DFT results

| crystal | space group | system | functional | remark | result |
|---|---|---|---|---|---|
| Li2Ca4PNSe2 | I4/mmm | - | vdW-DF | - | harmonic average of the effective mass of holes over crystal directions 0.407 mₑ; highest phonon frequency at q = 0 for the cell used in the calculation 670.8 1/cm |
| Mg1 Si4 | I4/m, #87 | - | DFT (PBEsol) | - | formation energy 0.19 eV per atom |
| Cd2 Hg3 S3 Se2 | Imm2, #44 | - | r2SCAN meta-GGA | - | lattice constant a 4.257 Å; b lattice parameter 4.260 Å; lattice constant c 29.91 Å; density 6.615 g/cm³; average nearest-neighbour interatomic distance 2.581 Å |
| Y5Mg | P-6m2 | on the lattice of Ca5Mg | DFT (PBEsol) | - | D(E) averaged from about 0.2 eV below to about 0.2 eV above EF 2.095 states/eV per atom; polarization-averaged intraband plasma energy 1.981 eV; in-plane Drude plasma frequency 2.097 eV; Drude ħω_p (c-axis component) 1.727 eV; (ρλ)_avg over directions 21.90 10⁻¹⁶ Ω m²; ρλ figure of merit for basal-plane transport 20.32 10⁻¹⁶ Ω m² |
| Al1 Ga5 P4 Sb2 | Pmm2, #25 | +1.5% biaxial strain in the (001) plane, other dimensions held | HSE06 hybrid DFT | - | calculated Eg (direct) 1.031 eV; strain-induced change in total energy 5.324 meV/atom; direction-averaged in-plane stress σip (positive for tension) 2.391 GPa |
| Cu2 La1 Pt2 | P4/mmm, #123 | - | vdW-DF3-opt2 | - | D(E) averaged from about 0.2 eV below to about 0.2 eV above EF 0.397 states/eV per atom |
| Y2FeZnC | P4/mmm | +1.2% uniaxial strain along [110] | r2SCAN meta-GGA | - | wavenumber of the lowest-lying optical phonon at the Brillouin zone centre (negative if imaginary) 56.06 1/cm |
| Ca2 Cd1 O3 | Immm, #71 | - | HSE06 hybrid DFT | - | calculated bandgap 2.14 eV |
| S4 V1 W1 | Amm2, #38 | on the lattice of NbWS4 | HSE06+D3(BJ) | doubtful | magnetic moment per atom 0.17 μ_B/atom |
| La3 O2 S1 | P3̄m1, #164 | - | r2SCAN meta-GGA | - | D(E) averaged from about 0.2 eV below to about 0.2 eV above EF 0.404 states/eV per atom; polarization-averaged intraband plasma energy 4.068 eV; in-plane Drude plasma frequency 3.642 eV; Drude ħω_p (c-axis component) 4.808 eV; (ρλ)_avg over directions 18.10 10⁻¹⁶ Ω m²; ρλ figure of merit for basal-plane transport 20.86 10⁻¹⁶ Ω m² |
| Cd1 In2 O6 Si1 | R3, #146 | - | B3LYP | - | calculated Eg (direct) 3.601 eV |
| Bi1 Nb1 Os1 | F4̄3m, #216 | - | DFT-LDA | doubtful: the gap is so narrow that the bands may be inverted | electron band mass 0.31 mₑ |
| Al1 Pt2 Sn1 Sr1 | I4̄m2, #119 | - | GAM | - | atomic volume 22.5 Å³ per atom |
| Co2 Rh1 Ti3 | P4/mmm, #123 | - | PBEsol+DMFT | - | largest long-lived d-shell local moment in the paramagnetic state 0.454 μ_B; max. instantaneous d moment 1.624 μ_B; quasiparticle mass renormalisation 1.497 |
| S7 Se1 Sn2 Ta2 | P3m1, #156 | - | r²SCAN+rVV10 | - | formation energy -0.85 eV per atom |
| ordered PtSi₀.₅Ge₁.₅ | P3m1, #156 | - | DFT (PBEsol) | without LO-TO splitting | top zone-centre optical mode 402 1/cm |